{"formula": "uncovered (111) face of iridium", "case": "surface Ir atom (bonded to 9 Ir, and to Cl of the adsorbate; 0.1 Å above the adsorbate-free surface's top heavy atom) beside intact adsorbed SiMe3Cl, coverage 0.98 per nm²", "xc": "PBEsol ΔSCF on r²SCAN+rVV10 geometries", "remark": "its lab check passed, but had no case like this; at best metastable, as a reacted form is lower", "iridium 4f7/2 electron binding energy below the Fermi level after calibration against a single experimental peak [eV]": 60.53, "Ir 4f7/2 CLS relative to the substrate component [eV]": -0.28}